Calculated properties

When Nb(110) with F at the transition state for inward diffusion (1.6 F atoms/nm², between its most stable site on the surface and that up to 2.15 Å deep) is calculated with rev-vdW-DF2, the perpendicular height of fluorine measured from the outermost atoms of the clean surface is -1.60 Å, the nearest-neighbor F–Nb distance is 2.08 Å and the Bader effective charge of F is -0.85 e.

When F(ads) on the Ru (10-11) facet (1.5 F atoms/nm², most stable site) is calculated with rev-vdW-DF2, the perpendicular height of fluorine measured from the outermost atoms of the clean surface is 1.52 Å, the nearest-neighbor F–Ru distance is 2.21 Å and the Bader effective charge of F is -0.63 e.

We ran rev-vdW-DF2 on the saddle point for F migration into the Al/Co-terminated (110) surface of CoAl (the most weakly bound atom of an adsorbed layer of 4.4 F atoms/nm² (3 per cell), with the others left on the surface, between its most stable site on the surface and that up to 2.15 Å deep) and found that its perpendicular height of fluorine measured from the outermost atoms of the clean surface is -1.05 Å, its nearest-neighbor F–Al distance is 1.84 Å, its nearest-neighbor F–Co distance is 2.09 Å, its shortest distance from this fluorine atom to another fluorine atom of the layer is 4.86 Å and its Bader effective charge of F is -0.98 e.

We ran rev-vdW-DF2 on subsurface interstitial F under the Ti(0001) surface (1.9 F atoms/nm², most stable site 2.15 to 4.3 Å deep) (remark: magnetic, but relaxed without spin) and found that its perpendicular height of fluorine measured from the outermost atoms of the clean surface is -3.32 Å, its nearest-neighbor F–Ti distance is 2.16 Å and its Bader effective charge of F is -0.91 e.

We ran rev-vdW-DF2 on Cu(100) with F at the transition state for inward diffusion (the most weakly bound atom of an adsorbed layer of 5.1 F atoms/nm² (3 per cell), with the others left on the surface, between its most stable site on the surface and that 2.15 to 4.3 Å deep) (remark: the saddle leads to a state with another adatom moved) and found that its perpendicular height of fluorine measured from the outermost atoms of the clean surface is -1.26 Å, its nearest-neighbor F–Cu distance is 1.97 Å, its shortest distance from this fluorine atom to another fluorine atom of the layer is 4.17 Å and its Bader effective charge of F is -0.75 e.

When interstitial fluorine just below the Ni/Si-terminated (010) surface of NiSi (axes b < a < c, 1.7 F atoms/nm², most stable site up to 2.15 Å deep) is calculated with rev-vdW-DF2 (remark: metastable, as a structure with a displaced host atom lies lower), the perpendicular height of fluorine measured from the outermost atoms of the clean surface is -2.14 Å, the nearest-neighbor F–Si distance is 1.73 Å, the nearest-neighbor F–Ni distance is 2.11 Å and the Bader effective charge of F is -0.89 e.